## h-BN, V_B, expt. lattice, defect charge 0, total spin 1/2, symmetry ≈ C2v
PBEsol on HSE06 geometries results
remark: may be spin-contaminated
spin population summed over all B atoms: 0.03 electrons
spin population summed over all N atoms: 0.97 electrons